Formula & Space group & System & Method & Result \\
\hline
Mo2V2O11 & C2/m, #12 & - & r2SCAN+U & ΔH_f -2.05 eV atom⁻¹ \\
VTe5 & Cmcm, #63 & - & r2SCAN meta-GGA & ΔH_f -0.21 eV atom⁻¹ \\
AlGa2InO6 & C2/c, #15 & - & G₀W₀@r2SCAN (with r2SCAN's spin-orbit coupling added) & calculated smallest direct gap from G0W0 with spin-orbit coupling 4.66 eV; smallest vertical gap minus band gap by single-shot GW including spin-orbit effects 0.05 eV \\
Fe6Zn & R-3m & (01-15) surface & r2SCAN meta-GGA & specific surface energy 2.22 J m⁻² \\
FeB-type thorium monosilicide & - & - & r2SCAN meta-GGA & bulk modulus B_0 98 GPa \\
W2B3 & Imm2 & - & r2SCAN meta-GGA & ΔH_f -0.30 eV atom⁻¹ \\
Ca4Al6O13 & I-43m & - & HSE06 hybrid DFT & calculated minimum direct band gap 5.58 eV \\
AlY3O6 & Cmc21, #36 & - & r2SCAN meta-GGA & bulk modulus B_0 152 GPa \\